Calculated properties

ordered CuAlTe0.25S1.75 (P1, No. 1), H in an interstitial position; r²SCAN, against HSE06's band edges; donor ionisation energy (EC − ED): 1.70 eV; acceptor transition level relative to the valence band maximum: 0.26 eV; depth of the defect's deepest level from the nearer band edge: 0.26 eV; E_f(H_i⁺) at the VBM referenced to H2(g): 1.49 eV
Ho2W3O12 (R-3c, No. 167), Cu in an interstitial position; r²SCAN, against HSE06's band edges (remark: 4f levels left out); donor ionisation energy (EC − ED): 1.04 eV; acceptor transition level relative to the valence band maximum: 5.27 eV; depth of the defect's deepest level from the nearer band edge: 1.42 eV
K3YSc2Se2S4 (C2/m, No. 12), S-site P; r²SCAN, against HSE06's band edges; donor ionisation energy (EC − ED): 1.82 eV; acceptor transition level relative to the valence band maximum: 0.97 eV; depth of the defect's deepest level from the nearer band edge: 0.97 eV; acceptor-related emission peak energy: 1.31 eV; defect capture barrier Eb (classical): 0.75 eV
BaMg2O3 (Immm, No. 71), Mg-site Cr; r²SCAN, against HSE06's band edges; donor ionisation energy (EC − ED): 1.53 eV; depth of the deepest chromium defect level: 2.02 eV
olivine-type BeAl2O4, Na in an interstitial position; r²SCAN, against HSE06's band edges; donor ionisation energy (EC − ED): 1.13 eV; depth of the defect's deepest level from the nearer band edge: 1.13 eV
ZnBe4Te5 (R3m), interstitial H; r²SCAN, against HSE06's band edges; donor ionisation energy (EC − ED): 2.07 eV; acceptor transition level relative to the valence band maximum: 0.46 eV; depth of the defect's deepest level from the nearer band edge: 0.46 eV; formation energy of interstitial H⁺ with the Fermi level at the valence band maximum: 1.68 eV
trechmannite AgAsS2, S-site P; r²SCAN, against HSE06's band edges; donor ionisation energy (EC − ED): 1.68 eV; acceptor transition level relative to the valence band maximum: 0.97 eV; depth of the defect's deepest level from the nearer band edge: 0.97 eV; acceptor-related emission peak energy: 1.08 eV; defect capture barrier Eb (classical): 0.99 eV
Be2SnSiAs4 (P2221), interstitial H; r²SCAN+rVV10, against HSE06's band edges; donor ionisation energy (EC − ED): 0.82 eV; acceptor transition level relative to the valence band maximum: 0.54 eV; depth of the defect's deepest level from the nearer band edge: 0.54 eV; formation energy of interstitial H⁺ with the Fermi level at the valence band maximum: 1.47 eV
ordered Sr0.5Ca0.5UO4 (C2/m, No. 12), Ca-site Mn; r²SCAN, against HSE06's band edges; donor ionisation energy (EC − ED): 1.72 eV; depth of the defect's deepest level from the nearer band edge: 1.72 eV
wurtzite BP (P63mc), interstitial H; r²SCAN+rVV10, against HSE06's band edges; donor ionisation energy (EC − ED): 0.91 eV; acceptor transition level relative to the valence band maximum: 0.78 eV; depth of the defect's deepest level from the nearer band edge: 0.78 eV; formation energy of interstitial H⁺ with the Fermi level at the valence band maximum: 2.63 eV
Ag2MgSnO4 (C2/c, No. 15), Ag-site Pd; r²SCAN+rVV10, against HSE06's band edges; donor ionisation energy (EC − ED): 1.44 eV; acceptor transition level relative to the valence band maximum: 1.84 eV; depth of the defect's deepest level from the nearer band edge: 0.76 eV; acceptor-related emission peak energy: 1.26 eV; defect capture barrier Eb (classical): 2.16 eV
Y2SiPoO4 (Pbcm, No. 57), H in an interstitial position; r²SCAN, against HSE06's band edges; donor ionisation energy (EC − ED): 1.55 eV; acceptor transition level relative to the valence band maximum: 0.82 eV; depth of the defect's deepest level from the nearer band edge: 0.82 eV; formation energy of interstitial H⁺ with the Fermi level at the valence band maximum: 1.25 eV
MgHgZn2Te4 (I-4), interstitial H; r²SCAN+rVV10, against HSE06's band edges; donor ionisation energy (EC − ED): 0.71 eV; acceptor transition level relative to the valence band maximum: 1.06 eV; depth of the defect's deepest level from the nearer band edge: 0.71 eV; formation energy of interstitial H⁺ with the Fermi level at the valence band maximum: 0.91 eV
Cu2InAlSe4 (I-4), interstitial H; r²SCAN, against HSE06's band edges; donor ionisation energy (EC − ED): 0.47 eV; depth of the defect's deepest level from the nearer band edge: 0.47 eV; acceptor transition level relative to the valence band maximum: 1.00 eV; formation energy of interstitial H⁺ with the Fermi level at the valence band maximum: 0.99 eV
ordered Ga0.5Al0.5Sb (I-42d, No. 122), H in an interstitial position; r²SCAN, against HSE06's band edges; donor ionisation energy (EC − ED): 0.93 eV; acceptor transition level relative to the valence band maximum: 0.47 eV; depth of the defect's deepest level from the nearer band edge: 0.47 eV; formation energy of interstitial H⁺ with the Fermi level at the valence band maximum: 1.44 eV
Sr2CaO3 (Fddd, No. 70), Ru in an interstitial position; r²SCAN, against HSE06's band edges; donor ionisation energy (EC − ED): 1.44 eV; depth of the defect's deepest level from the nearer band edge: 2.40 eV; acceptor transition level relative to the valence band maximum: 3.91 eV